Calculated properties

monoclinic Ga2O3, Li in an interstitial position paired with a Ca-on-Ga substitution (Li_i–Ca_Ga), charge +1, spin 1/2, on the Ga site with 6 O at a mean 2.00 Å, about C1 symmetry, nucleus: Li with 4 O at 1.74 to 2.26 Å and 3 Ga at 2.34 to 2.54 Å, part of the defect, 5.21 Å from the atom with the most spin by r²SCAN on HSE06 geometries -> isotropic ⁷Li hyperfine coupling a 0.00 MHz, axial ⁷Li hyperfine coupling b (A∥ = a + 2b) 0.17 MHz, quadrupole coupling eQVzz/h of ⁷Li -0.43 MHz, net spin on the atom (in its Voronoi cell) 0.000 electrons